DFT results

DFT-HSE06 predicts that I6Ni2Rh (space group C2/m) has a max abs(m) in Ni atomic spheres of 1.55 μ_B, a max abs(m) in Rh atomic spheres of 0.68 μ_B and a max abs(m) in I atomic spheres of 0.14 μ_B.

r2SCAN+SOC predicts that C4H10N3O5P (space group P-1) has a bandgap (r2SCAN, SOC included) of 3.34 eV.